Computed values

amorphous InZnO_x (In/Zn = 1/5), O atom (bonded to 4 Zn; 2.99 Å from the defect) at interstitial H (charge -1; as H on metal; nearest metals Zn at 1.7 Å, In at 1.9 Å, Zn at 2.7 Å, Zn at 2.8 Å and Zn at 3.0 Å); LAK on r2SCAN geometries (remark: such values missed their lab check; a learned potential made the glass; usually not the lowest form at this charge; includes a lasting rearrangement of the glass); nuclear quadrupole coupling constant C_Q of ¹⁷O 2.49 MHz